First-principles data

SiSeS (P21/c), Sc on Si's site by r2SCAN+rVV10, against HSE06's band edges => defect's donor level, below the conduction-band bottom 2.69 eV, defect's acceptor level, above the valence-band top 1.00 eV, defect's deepest level, from the nearer band edge 1.00 eV